Simulation summary

rhombohedral MoRu4Co (#146), biaxially strained by +1.6% in the (0001) plane
functional: WC
DOS within ~0.2 eV of E_F: 1.197 states/eV per atom

tetragonal MoGeSi (#123)
functional: LAK
DOS within ~0.2 eV of E_F: 0.079 states/eV per atom

cubic Ni3Si (trinickel silicide) (#221)
functional: PBEsol
DOS within ~0.2 eV of E_F: 0.555 states/eV per atom
Fermi velocity averaged over the Fermi surface: 1.504 10⁵ m/s

orthorhombic Zn3Si (#47)
functional: PBEsol
DOS within ~0.2 eV of E_F: 0.305 states/eV per atom
Fermi velocity averaged over the Fermi surface: 12.61 10⁵ m/s
isotropic shear modulus μ (Hill approximation): 12.87 GPa
Hill-averaged Young's modulus: 36.86 GPa
direction-averaged Drude plasma frequency: 11.20 eV
ρ_0λ averaged over transport directions: 6.002 10⁻¹⁶ Ω m²

tetragonal BaAu2P4 (#139)
functional: HSE06
DOS within ~0.2 eV of E_F: 0.256 states/eV per atom

V7Pt (Im-3m)
functional: r2SCAN
DOS within ~0.2 eV of E_F: 0.928 states/eV per atom

rhombohedral Y2CuTe (#160)
functional: LDA
DOS within ~0.2 eV of E_F: 0.811 states/eV per atom
Fermi velocity averaged over the Fermi surface: 2.731 10⁵ m/s

β-elemental tin
functional: WC
DOS within ~0.2 eV of E_F: 0.484 states/eV per atom
Fermi velocity averaged over the Fermi surface: 12.47 10⁵ m/s